DFT results

formula, symmetry, case, method, remark, result
Mn2InTaO6, R3, "S substituting for O (site 1 of 2), 1 in 24", LDA, doubtful: it includes the strain energy of another functional's geometry, substitution energy 3.51 eV
Sr2Zn4Ga3Ge, C222, "neutral Ga-on-Zn antisite (site 3 of 3), 30-atom cell, from the pure elements", PET-MAD-S 1.6 (machine-learned potential), -, energy of formation -0.12 eV
Ag₅Cu₂, I4/mmm, "gold incorporated on the silver sublattice (site 3 of 3), site fraction 1/25", optPBE-vdW, -, density of electronic states g(E) within roughly 0.4 eV on either side of the Fermi level 0.278 states/eV per atom
(110) FePt₄Zn surface, P4/mmm, 5.8 Å slab, PBEsol, -, surface energy γ 2.28 J m⁻²
CaGePd₂Si, I4mm, "gallium incorporated on the silicon sublattice, site fraction 1/5", PBEsol, -, density of electronic states g(E) within roughly 0.4 eV on either side of the Fermi level 0.516 states/eV per atom
FeCoPd4, P4/mmm, -, PET-OMat-S (machine-learned potential), -, ΔHf -0.06 eV atom⁻¹
CaGeN, P4/nmm, "neutral germanium vacancy, 24-site supercell, all Δμ = 0 relative to the elemental phases", LDA, doubtful: it includes the strain energy of another functional's geometry, energy of formation 2.06 eV
(001) GeIrLa surface, P2₁3, 6.5 Å slab, HSEsol+SOC, -, density of electronic states g(E) within roughly 0.2 eV on either side of the Fermi level 0.547 states/eV per atom